Ti(NMe2)4 adsorbed on bare Co(0001), coverage 0.68 per nm², intact / rev-vdW-DF2 / closest bonding distance of adsorbate Ti to surface Co 2.72 Å